Calculated properties

* amorphous HfO2 at an OH density of 6.7 per nm² with adsorbed Ru(chd)(CO)2*, formed by loss of CO from Ru(chd)(CO)3, H2 adsorbed, surface cell area 1.19 nm²: HSE06-D3(BJ)//r2SCAN+rVV10 (remark: not checked against measurements; one patch of a glass that a learned potential made) adsorption energy for molecular (undissociated) adsorption, negative if favourable -0.12 eV
* clean Ru(0001), reaction HfCl4 → HfCl3* + Cl* at a full inhibitor layer of benzenethiol (bound by PhSH → C6H5S* + ½ H2; 1.9 per nm²), less one molecule per cell,, 1.57 nm² periodic slab, gas held at 10 Pa: transition-state theory on rev-vdW-DF2//r2SCAN+rVV10 (remark: not checked against measurements; with estimated vibrations) Arrhenius parameter Ea for the rate constant from the adsorbed state at 250 °C 0.31 eV, log10 of the surface reaction rate constant relative to the adsorbed state, k in s⁻¹, T = 250 °C 10.1, log10(k_rev/s⁻¹) at 250 °C 11.3, log10 of the one-way (forward) rate per site in s⁻¹ at 250 °C, with no reverse reaction 4.1
* TiN (100), bare, reaction MoO2Cl2 → MoO2Cl* + Cl* at a full inhibitor layer of iodoethane (bound by EtI → C2H5* + I*; 1.7 per nm²), surface cell area 1.78 nm²: r2SCAN+rVV10 d(Mo–Cl) of the reacting pair at the TS 3.77 angstrom, d(Cl–Ti) of the reacting pair at the TS 2.67 angstrom
* dehydrated amorphous SiO2 with 1.4 free OH groups per nm² and strained, exposed Si atoms, reaction HfCl4 → HfCl3* + Cl* at a full inhibitor layer of (dimethylamino)trimethylsilane (bound by SiMe3(NMe2) → SiC3H9* + C2H6N*; 0.7 per nm²), surface cell area 1.45 nm²: optB88-vdW//r2SCAN+rVV10 (remark: not checked against measurements; one patch of a glass that a learned potential made; the slab has a lower form) ΔE‡ relative to the separated reactants -0.22 eV, barrier height measured from the adsorbed state 0.82 eV, transition-state energy difference between the inhibited and uninhibited surfaces (inhibited − uninhibited, each at its best site) 0.63 eV, adsorbed-product state energy with respect to the isolated reactants -1.33 eV
* clean W(110), reaction MoCl5 → MoCl4* + Cl* at a full inhibitor layer of 1,2-ethanedithiol (bound by ethanedithiol → C2H5S2* + ½ H2; 3.4 per nm²), less one molecule per cell,, surface cell area 1.48 nm²: rev-vdW-DF2//r2SCAN+rVV10 (remark: not checked against measurements; an unconfirmed saddle; other bonds change too; the inhibitors move aside, over an unknown barrier) ΔE‡ relative to the separated reactants -5.09 eV, barrier height measured from the adsorbed state 0.13 eV, transition-state energy difference between the inhibited and uninhibited surfaces (inhibited − uninhibited, each at its best site) 1.05 eV
* clean Cu(111), reaction TiBr4 → TiBr3* + Br* at a full inhibitor layer of aniline (bound by aniline → C6H6N* + ½ H2; 5.4 per nm²), 1.48 nm² periodic slab, gas held at 10 Pa: transition-state theory on rev-vdW-DF2//r2SCAN+rVV10 (remark: not checked against measurements; a surface atom is drawn up, over an unknown barrier; from a constrained structure, not a true saddle; includes a rearrangement of the surface; the inhibitors move aside, over an unknown barrier; the top may be a constrained point on the way into the layer; the top of the way in, as none of the reaction's own was located; with estimated vibrations) log10(k_rev/s⁻¹) at 400 °C -5.2
* β-Si3N4(0001) terminated with 6.0 Cl/nm² and 6.0 NH/nm², reaction Cl* + HfCp(NMe2)3 → NMe2* + Hf(C5H5)Cl(NMe2)2 (HfCp(NMe2)3 = (cyclopentadienyl)tris(dimethylamido)hafnium), surface cell area 1.50 nm²: rev-vdW-DF2//r2SCAN+rVV10 (remark: not checked against measurements) adsorbed-product state energy with respect to the isolated reactants -1.14 eV, energy of the separated products relative to the separated reactants -0.73 eV, gaseous product desorption energy 0.41 eV